DFT results

Task: estimate the r²SCAN result for a (010)-oriented surface of Ca2SiO4 [Pc].
Answer: E_surf 1.20 J/m2

Task: estimate the r²SCAN result for a (001)-oriented surface of Ti3W5Ir2 [P4/mmm].
Answer: E_surf 2.62 J/m2

Task: estimate the r²SCAN result for a (102)-oriented surface of ErFeC [P42/mmc].
Answer: E_surf 1.73 J/m2

Task: estimate the r²SCAN result for a (100)-oriented surface of Nb4V12SiB9 [P4/mcc].
Answer: E_surf 3.56 J/m2